Crystal & Space group & Functional & Result \\
\hline
SrScHO2 & P4/mmm & DFT (r2SCAN) & volume 13.0 Å³ per atom \\
monoclinic K₂GeTe₃ & #12 & r²SCAN+rVV10 & density 3.85 g/cm³; energy above competing phases 40 meV/atom; cohesive energy 2.95 eV/atom \\
NaCaCo2O4 & P2/m & DFT (r2SCAN) & volume 10.4 Å³ per atom \\
triclinic BiHg₂BeF₇ & #1 & DFT (r2SCAN) & volume 15.6 Å³ per atom \\